DFT results

Ca2Ir2In (C2/c), neutral Ca vacancy
functional: r²SCAN
change of the net moment by a vacancy: 2.35 μB

trigonal TiNbMo(21-30) surface (P3m1)
functional: GGA-PBEsol
surface energy: 2.58 J/m²

tetragonal Fe8Ga(301) surface (I4/mmm)
functional: r²SCAN
surface energy: 2.26 J/m²

trigonal Y9Hf10N20 (P-3m1)
functional: r²SCAN
volume: 13.2 Å³ per atom

YHf7S12 (C2/m)
functional: r²SCAN
bulk modulus: 80 GPa

orthorhombic ZnBeSi2N4 (Pmc21)
functional: HSE
theoretical band gap: 4.97 eV

Y2HgSe4 (Fd-3m)
functional: r2SCAN+rVV10
bulk modulus: 59 GPa

rhombohedral Ni13IrO14 (R-3)
functional: r2SCAN+U
volume: 9.3 Å³ per atom

monoclinic Sr3CuO2(O2)2 (P21/c)
functional: r2SCAN+U+rVV10
formation energy: -2.10 eV per atom

tetragonal CsTlLa2Th2Ti2O12 (P4mm)
functional: r²SCAN
formation energy: -3.39 eV per atom

monoclinic CuGaGe2P4 (Pc), hydrogen interstitial defect (H_i)
functional: r2SCAN+rVV10, against HSE06's band edges
defect's donor level, below the conduction-band bottom: 0.55 eV
defect's acceptor level, above the valence-band top: 0.72 eV
defect's deepest level, from the nearer band edge: 0.55 eV
formation energy of interstitial H⁺ at the valence-band top: 1.24 eV

trigonal BaPbBi4NiTiSi12O36 (P3)
functional: r²SCAN
density: 4.93 g/cm³
energy above competing phases: 33 meV/atom
cohesive energy: 5.82 eV/atom

Al2Ge2O7 (C2/c)
functional: r²SCAN
formation energy: -2.48 eV per atom

InRh3Te2S3 (P212121)
functional: r2SCAN+rVV10
bulk modulus: 128 GPa

ZrNb2Bi (P4/nmm)
functional: r²SCAN
formation energy: -0.08 eV per atom

trigonal NaSc6N2 (P-3m1)
functional: GGA-PBEsol
magnetic moment: 0.03 μB per atom

Rb2Pt2In (Immm)
functional: r2SCAN+rVV10
formation energy: -0.25 eV per atom

cubic Sc6Al2N(100) surface (Fm-3m)
functional: r²SCAN
surface energy: 1.35 J/m²

rhombohedral NiPt(02-21) surface (R-3m)
functional: r²SCAN
surface energy: 2.10 J/m²

trigonal NaLiMgTe2 (P3m1)
functional: optB86b-vdW
magnetic moment: 0.00 μB per atom

orthorhombic ThPt12 (Immm)
functional: r²SCAN
volume: 17.1 Å³ per atom

orthorhombic CsBeAl2SbTe3 (C2221)
functional: HSE06+D3
magnetic moment: 0.00 μB per atom

monoclinic KBa3Cu8S8 (Pm)
functional: r²SCAN
volume: 19.0 Å³ per atom

tetragonal Pt8Zn (I4/mmm)
functional: r²SCAN
density: 19.92 g/cm³
energy above competing phases: 9 meV/atom
cohesive energy: 5.39 eV/atom
states at Fermi level: 0.86 per eV per atom